crystal & symmetry & theory & result \\
\hline
trigonal FeSi$_{16}$C$_{15}$ & P3m1, No. 156 & r2SCAN meta-GGA & density 3.32 g/cm³; cohesive energy 6.15 eV/atom \\
monoclinic Sm$_{2}$(O$_{2}$)(SeO$_{3}$)$_{2}$·2H$_{2}$O & P2$_{1}$/c, No. 14 & r²SCAN+rVV10 & density 4.58 g/cm³; energy above competing phases 77 meV/atom \\